First-principles data

2H-SiGe, (11-20) face, hydrogen-terminated film, 7.8 Å thick / LDA (remark: doubtful: it includes the strain energy of another functional's geometry) / surface energy relative to the bulk and H2 molecules 0.205 J/m²
Ge-I, (111) face, hydrogen-terminated film, 16.4 Å thick / PBEsol / surface energy relative to the bulk and H2 molecules 0.314 J/m²
4H-SiC, (10-10) face, hydrogen-terminated film, 5.3 Å thick / PET-OMat-S (machine-learned potential) / surface energy relative to the bulk and H2 molecules -0.169 J/m²